Computed values

| crystal | system | functional | remark | result |
|---|---|---|---|---|
| CHCCHCHC* → CCHCHC* + CH* on Co(0001) | - | harmonic transition-state theory on RPBE//rev-vdW-DF2 | - | log10 of the forward rate coefficient in s⁻¹ at 200 °C -0.7; log10 of the forward rate coefficient in s⁻¹ at 300 °C 1.7; log10 of the forward rate coefficient in s⁻¹ at 400 °C 3.4; log10 k_b (s⁻¹ per site, unit coverages) at 300 °C 6.9 |
| H-elimination step cyclo[C(CH2CH3)(SiH)CHCHCHCH]* → cyclo[C(CH2CH3)(Si)CHCHCHCH]* + H* on a NiSi(111) slab with Ni/Si termination | - | harmonic transition-state theory on RPBE//rev-vdW-DF2 | the surface itself rearranges | log10 of the forward rate coefficient in s⁻¹ at 200 °C 6.7; log10 of the forward rate coefficient in s⁻¹ at 300 °C 7.9; log10 of the forward rate coefficient in s⁻¹ at 400 °C 8.7 |
| elementary step TiNBr2* → TiBr2* + N* over the TiN(100) facet terminated by both nitrogen and titanium | - | harmonic transition-state theory on optB88-vdW//rev-vdW-DF2 | the same calculation in rev-vdW-DF2 missed its lab check on barriers | log10 of the forward rate coefficient in s⁻¹ at 200 °C -18.6; log10 of the forward rate coefficient in s⁻¹ at 300 °C -13.1; log10 of the forward rate coefficient in s⁻¹ at 400 °C -9.2; log10 k_b (s⁻¹ per site, unit coverages) at 300 °C 11.3 |
| OH_ads → H_ads + O_ads on O-precovered Ru(0001), with 7.9 × 10^14 O atoms/cm² already on the surface | 1.02 nm² cell | harmonic transition-state theory on r2SCAN+rVV10//rev-vdW-DF2 | the same calculation in rev-vdW-DF2 missed its lab check on clean surfaces' barriers | log10 of the forward rate coefficient in s⁻¹ at 200 °C -0.6; log10 of the forward rate coefficient in s⁻¹ at 300 °C 1.7; log10 of the forward rate coefficient in s⁻¹ at 400 °C 3.4; log10 k_b (s⁻¹ per site, unit coverages) at 300 °C 2.6 |